DFT results

Task: estimate the r2SCAN meta-GGA result for Pt8Cu (I4/mmm).
Answer: volume 15 Å³ per atom

Task: estimate the GGA-PBEsol result for a neutral Ag vacancy (site 3 of 3) in Ag3In (C2/m) (32-atom cell, In-rich growth conditions).
Answer: formation energy 0.6 eV

Task: estimate the DFT-LDA result for a 2D slab of CaPS3 (C2/m) (2 ML).
Answer: cleavage energy 0.1 J/m²

Q: What does HSE06 hybrid DFT give for a Se substitutional on Te in La5InTe4 (I4/m) (1 out of 16) (remark: doubtful: it includes the strain energy of another functional's geometry)?
A: The ΔE_sub is -0.6 eV.

Q: What does AM05 give for the MgTi2C(11-20) surface (R-3m) (7.7 Å thin film)?
A: The density of states N(E) averaged over approximately EF ± 0.2 eV is 0.949 states/eV per atom.

Task: estimate the GGA-PBEsol result for a Co substitutional on Ti (15-fold site) in pentatitanium trisilicide (P63/mcm) (1 out of 20).
Answer: density of states N(E) averaged over approximately EF ± 0.4 eV 0.761 states/eV per atom

Task: estimate the GGA-PBEsol result for a neutral Se vacancy in a sheet of Ta5Se2 (28 atoms per supercell) (remark: doubtful).
Answer: WF 3.8 eV

Q: What does HISS give for Ca3Mg4Y2 (P-3m1)?
A: The density of states N(E) averaged over approximately EF ± 0.2 eV is 0.642 states/eV per atom.

Task: estimate the r2SCAN meta-GGA result for Co2AlSi (P4/mmm).
Answer: volume 11 Å³ per atom

Task: estimate the DFT-LDA result for a neutral Bi vacancy in Sc6RuBi2 (P-62m) (27 atoms per supercell).
Answer: density of states N(E) averaged over approximately EF ± 0.4 eV 1.137 states/eV per atom

Q: What does PET-MAD-S 1.6+D3(BJ) (machine-learned potential) give for a neutral S antisite on the Sn site in TiSnS4 (P2221) (vs. pure elements, 24 atoms/cell)?
A: The formation energy is 2.1 eV.

Q: What does r2SCAN meta-GGA give for the CoPt8(110) surface (I4/mmm) (17.5 Å thin film) (remark: doubtful: the cells may be in different spin or electronic states, so their differences needn't come from the stated change)?
A: The E_surf is 2.0 J/m².

Q: What does HSE06 hybrid DFT give for the Y3Au2Zn3(110) surface (Cmcm) (8.1 Å thin film)?
A: The density of states N(E) averaged over approximately EF ± 0.2 eV is 0.609 states/eV per atom.

Task: estimate the MS-B86bl result for a neutral Cu vacancy in ScCuB (Cmcm) (vs. pure elements, 30 atoms/cell) (remark: doubtful: it includes the strain energy of another functional's geometry).
Answer: formation energy 1.2 eV

Q: What does LAK give for Cs2CaI2Cl2 (I4/mmm) (remark: doubtful: it includes the strain energy of another functional's geometry)?
A: The ΔE_mix vs. I4/mmm Cs2CaI4 and I4/mmm Cs2CaCl4 is 91.89 meV atom⁻¹.

Q: What does HSE06 hybrid DFT give for the terbium hexaboride(111) surface (Pm-3m) (7.1 Å thin film) (remark: doubtful: the k-mesh, or the interpolation on it, may be too coarse)?
A: The WF is 4.6 eV.
Experimentally, TbB6 (Pm-3m) has a work function of 3.26 eV (thermionic).